pristine RuAl(110), Ru atom (bonded to 7 C, and to 2 Al of the surface) of intact adsorbed tricarbonyl(2,3-dimethylbutadiene)ruthenium, coverage 1.00 per nm² | RPBE ΔSCF on r2SCAN+rVV10 geometries (remark: not checked against measurements; at best metastable, as a reacted form is lower; less sure for a transition metal in a compound) | core-level Ru 3d5/2 binding-energy shift (relative to Ru bonded to 7 C in gaseous Ru(dmbd)(CO)3, after adding the adsorbate-free surface's work function) -2.36 eV
Pd-site vacancy at the Pd/Si-terminated surface of the Fe$_2$P-type Pd$_2$Si(10$\bar{1}$0) slab, ideal cut, lowest-energy termination | PBEsol + transition-state theory with r2SCAN vibrations (remark: the same calculation in r2SCAN missed its lab check on pure metals' adatoms; the vibrations may not be converged with the k-points; the crystal distorts easily, so it may depend on the cell; may be far off, as the crystal is nearly unstable) | log10 D of the defect itself, not weighted by its concentration, in cm²/s at 300 °C along [001] -7.9 | log10 surface mass diffusivity δD [cm³/s], stoichiometric crystal, [001] direction, 100 °C -25.8 | log10 surface mass diffusivity δD [cm³/s], stoichiometric crystal, [001] direction, 300 °C -20.8 | log10 surface mass diffusivity δD [cm³/s], stoichiometric crystal, [001] direction, 400 °C -19.4
gaseous SeMe(SMe), name: (methanethiolato)(methyl)selenium | ωB97X-D3(BJ) | vibrational zero-point energy 2.102 eV
three-coordinated Si dangling-bond site (neighbours: two Si, one O) near the interface of Al-doped HfO$_2$/SiO$_2$ on a Si(001) substrate, 0.6 Å into the Si from interface 1, the upper (001) face of Si against SiO2 | HSE06 (remark: one site in one model) | net spin magnetic moment in charge state -1 0.00 μ_B | d(Si–O), shortest bond of the Si atom, q = -1 1.708 angstrom | IAO charge of the Si atom, charge state -1 0.23 e
NiSi(010) (clean surface, Pnma indexing, b = shortest axis), surface Ni atom (bonded to 4 Si, and to N of the adsorbate; 0.1 Å above the adsorbate-free surface's top heavy atom) beside intact adsorbed benzotriazole, coverage 0.89 per nm² | RPBE ΔSCF on r2SCAN+rVV10 geometries (remark: its lab check passed, but had no case like this; the thin slab distorts; the surface is metastable, as it has a lower form) | Ni 2p3/2 binding energy shift relative to the substrate peak -0.80 eV
clean Ru(0001), reaction RuO4 → RuO3* + O* at a full inhibitor layer of aniline (bound by aniline → C6H6N* + ½ H2; 1.9 per nm²), less one molecule per cell,, 1.57 nm² cell | optB88-vdW//r2SCAN+rVV10 (remark: not checked against measurements; an unconfirmed saddle) | E$_{TS}$ relative to the separated reactants -4.70 eV | ΔE$_{TS}$, inhibited minus uninhibited surface, each at its best site -0.14 eV
alpha-Ga2O3 in R-3c, B on O's site | r2SCAN with HSE06 band edges (remark: an unsure finite-size correction; the host's gap may be too narrow; the carriers probably lie mostly on the host's atoms) | (5+/3+) charge transition level above the VBM 1.87 eV | (5+/3+) charge transition level below the CBM 2.77 eV
elemental silicon, $\mathrm{Mn_{i}}$ defect, charge 0, spin 3/2, about C3v symmetry, nucleus: Si with 4 Si at 2.35 to 2.36 Å, 4.5 Å from the atom with the most spin, mean of 6 alike | DD-PBE0 on HSE06 geometries | spin density integrated over the atom's Voronoi cell -0.001 electrons
gaseous CrOCl4⁻, doublet, anion of: tetrachlorooxochromium | ωB97X-D3(BJ) | r(Cr-O) 1.506 angstrom | Cr–Cl distance (center to ligand) 2.242 angstrom | θ$_{min}$(Cl–Cr–Cl) 86 degrees | maximum Cl–Cr–Cl valence angle 151 degrees | smallest angle subtended at chromium by its chlorine and oxygen neighbours 104 degrees | widest angle at chromium between Cr–Cl and Cr–O bonds 105 degrees
β-trisilicon tetranitride, $\mathrm{C_{Si}}$ defect, charge +1, spin 1/2, about Cs symmetry, nucleus: Si with 4 N at 1.73 to 1.75 Å, 3.34 Å from the atom with the most spin, mean of 2 alike | DD-PBE0 on HSE06 geometries (remark: the isotropic part lacks core polarization) | ²⁹Si isotropic hyperfine coupling constant 2.54 MHz | b(²⁹Si) (A∥ = a + 2b) -0.52 MHz
gas-phase dissociative ionization e⁻ + InMe2(NEtMe) → InMe(NEtMe)⁺ + CH3 + 2 e⁻ | ωB97M-V//ωB97X-D3(BJ) (remark: not checked against measurements) | thermochemical threshold at 0 K 8.64 eV
F/a-Al$_2$O$_3$ at 7.2 F atoms nm⁻², Cl atom (bonded to Si, and to Al of the surface) of intact adsorbed SiH2Cl2, coverage 0.90 per nm² | HSE06 ΔSCF on r2SCAN+rVV10 geometries (remark: its lab check passed, but had no case like this; one small patch, and a learned potential made the glass; the surface is metastable, as it has a lower form) | Cl 2p3/2 BE (vs. E$_{vac}$ of the adsorbate-free surface, one-point calibration to experiment) 206.86 eV
wurtzite AlN with Gd on 16.7% of the cation sites, (0001) film at -3% biaxial strain, one quasi-random Al40Gd8N48 cell | r2SCAN (remark: not checked against measurements) | a-axis lattice constant 3.135 angstrom | c 5.227 angstrom
InAs (F-43m) with Te on 6.25% of the As sites (1.1×10²¹ cm⁻³), periodic array of neutral dopants, at the undoped r2SCAN+rVV10 lattice, no spin-orbit coupling | LAK on r2SCAN geometries (remark: the same calculation in HSE06 missed its lab check) | computed E$_g$(doped) − E$_g$(undoped), taken between host-like band edges 0.059 eV
gas-phase ion-pair dissociation e⁻ + VO$_2$Cl → VO$_2$⁺ + Cl⁻ + e⁻ | CCSD(T)//ωB97X-D3(BJ) (remark: not checked against measurements; some of this molecule's thresholds have a large triples correction) | thermochemical threshold at 0 K 9.30 eV
In$_2$O$_3$ (amorphous), In atom (neighbours O at 2.04, 2.10, 2.10 and 2.32 Å; nearest metal In at 3.16 Å; 1.62 Å from the defect) at an O vacancy holding one H (charge 0; as H on metal; the missing O was bonded to 3 In; nearest metals In at 1.6 Å, In at 2.1 Å, In at 2.4 Å, In at 3.1 Å and In at 3.8 Å) | LAK on r2SCAN geometries (remark: a learned potential made the glass; this form is never the stable one in HSE06) | s-like net spin within the atom's PAW radius 0.044 electrons | atomic p spin population (PAW sphere) 0.045 electrons | spin-up minus spin-down d occupation in the atom's PAW sphere 0.010 electrons
dissociation of adsorbed SiHBr into SiBr* and H* on Si-terminated NbSi$_2$(10$\bar{1}$2) | RPBE//rev-vdW-DF2 | energy barrier for the surface reaction from the adsorbed initial state 0.02 eV
Co-doped antipolar orthorhombic Pbca Hf$_{0.5}$Zr$_{0.5}$O$_2$ with 9.38% Co on the cation sites and 4.69% charge-compensating O vacancies on the O sites, stress-free, one quasi-random Zr15Hf14Co3O61 cell | LDA (remark: not checked against measurements) | ΔE relative to the polar Pca2_1 phase -11.0 meV per formula unit
hydroxylated monoclinic HfO$_2$ ($\bar{1}$11) facet with 2.3 terminal OH and 2.3 μ-OH groups per nm², C atom (in C8H8O2Ru; bonded to O and Ru; one of 2 alike) of the adsorbed product of the step Ru(chd)(CO)3 → Ru(chd)(CO)2* + CO (chd = 1,3-cyclohexadiene), coverage 0.76 per nm² | HSE06 ΔSCF on r2SCAN+rVV10 geometries (remark: not checked against measurements; the product may have lower forms) | core-level C 1s binding-energy shift (relative to C bonded to O and Ru in gaseous Ru(chd)(CO)3) -1.10 eV
amorphous 4:2:3 indium-gallium-zinc oxide, Ga atom (bonded to 5 O; to 4 O without the defect; 3.95 Å from the defect) at an O vacancy holding two H (charge +2; as one H on metal and a hydroxyl; the missing O was bonded to 1 In, 1 Ga and 2 Zn; nearest metals Ga at 1.8 Å, Zn at 2.1 Å, In at 2.5 Å, Zn at 2.9 Å and Zn at 3.5 Å) | HSE06 on r2SCAN geometries (remark: such values missed their lab check; a learned potential made the glass) | ⁷¹Ga quadrupolar coupling constant C_Q -17.0 MHz
melt-quenched amorphous InGaZnO$_4$ (quench rate 270 K/ps), In atom (bonded to 4 O and 1 H; to 5 O without the defect; 1.96 Å from the defect) at an O vacancy holding one H (charge +1; as H on metal; the missing O was bonded to 1 In, 1 Ga and 1 Zn; nearest metals Ga at 2.0 Å, In at 2.1 Å, Zn at 2.7 Å, In at 3.1 Å and Ga at 3.4 Å) | LAK on r2SCAN geometries (remark: such values missed their lab check, which had only other elements; a learned potential made the glass; the sign means little, as η is near 1) | C_Q(¹¹⁵In) 105 MHz
amorphous 2:2:1 indium-gallium-zinc oxide, O atom (bonded to 2 In, 1 Ga and 1 Zn at 1.98 to 2.22 Å), defect-free, quenched sample 6 | HSE06 on r2SCAN geometries (remark: such values missed their lab check; a learned potential made the glass) | NQCC C_Q for ¹⁷O -2.51 MHz
Pb at the Σ9 symmetric tilt grain boundary with [1$\bar{1}$0] tilt axis and (221) habit plane in fcc Cu, most stable site, one solute atom per 0.77 nm² | r2SCAN | shortest Pb-Cu distance from the solute 2.49 angstrom | Pb solute charge from Bader analysis 0.22 e | Voronoi atomic volume of segregated Pb 14.8 Å^3
amorphous In-Zn-O with In:Zn = 5:1, O atom (bonded to 4 In at 2.10 to 2.26 Å), defect-free, quenched sample 2 | LAK on r2SCAN geometries (remark: such values missed their lab check; a learned potential made the glass; the sign means little, as η is near 1) | NQCC C_Q for ¹⁷O 1.81 MHz
aqueous half-reaction [Sn(C2O4)(OH)2(H2O)2] + 2 H⁺ + 2 e⁻ ⇌ [Sn(C2O4)(H2O)2] + 2 H2O, ligand, in any protonation state: oxalate | LC-ωPBE-D3(BJ)/SMD//B3LYP-D4 with no outer waters (remark: the same calculation in ωB97M-V/SMD missed its lab check; the method's mean absolute error on like measurements is 0.44 V) | standard-state reduction potential referenced to SHE 0.32 V
the gas-phase dissociation ZrCl2(OtBu)⁻ → ZrCl(OtBu)⁻ + Cl | ωB97M-V//ωB97X-D3(BJ) (remark: not checked against measurements) | D(0 K) 5.23 eV
Al$_6$Re intermetallic in Cmcm, No. 63, r2SCAN structure, axes b < a < c | LAK | ⟨v$_F$⟩ 6.21 ×10⁵ m/s
model SiOCH: methylated a-SiO$_2$, 2.8 Si-CH$_3$ nm⁻², 1.4 OH nm⁻², reaction C-H* + RuO4 → C-(RuO4·H)* at a full inhibitor layer of (dimethylamino)dimethyl(octyl)silane (bound by SiMe2(nOct)(NMe2) + H* → SiC10H23* + C2H7N; 0.7 per nm²), 1.45 nm² cell, gas at 10 Pa | transition-state theory on r2SCAN+rVV10 (remark: not checked against measurements; an unconfirmed saddle; one patch of a glass that a learned potential made; the product can fall back, so it assumes a further step that takes 1 s; the slab may have a lower form; with estimated vibrations) | log10 of the net rate per site in s⁻¹ at 150 °C, ignoring competing reactions -8.4 | log10 of the net rate per site in s⁻¹ at 250 °C, ignoring competing reactions -6.8 | log10 of the net rate per site in s⁻¹ at 350 °C, ignoring competing reactions -6.5
4H-carborundum in P6$_3$mc, No. 186, vanadium substituting for Si, on the 2a site with 4 C neighbours at a mean 1.88 Å | DD-RSH-CAM (remark: less sure for a partly filled d or f shell; this method missed its lab check) | (+/0) charge transition level above the VBM 0.96 eV | (+/0) charge transition level below the CBM 2.38 eV | (0/−) charge transition level above the VBM 1.79 eV | (0/−) charge transition level below the CBM 1.55 eV
decomposition of surface-bound PF$_2$O to surface-bound PF$_2$ and oxygen adatom on Rh(111) | optB88-vdW//rev-vdW-DF2 (remark: not checked against measurements) | ΔE of reaction with adsorbates at infinite separation 0.30 eV
Pt5Ga3 in Cmmm, r2SCAN structure, axes c < a < b | r2SCAN (remark: the lattice has imaginary phonons at 295 K in one or more functionals) | areal ballistic conductance for transport normal to the (111) plane 0.527 ×10¹⁵ S/m²
reaction Mo(cyclo[C(CHCH3)CHCHCHCHCH])(PhEt)* → Mo(PhEt)* + cyclo[C(CHCH3)CHCHCHCHCH]* on Mo(111), PhEt: ethylbenzene | r2SCAN+rVV10//rev-vdW-DF2 (remark: the same calculation in rev-vdW-DF2 missed its lab check; the barrier may be too low, as DFT didn't follow the whole path) | energy barrier for the surface reaction from the adsorbed initial state 0.51 eV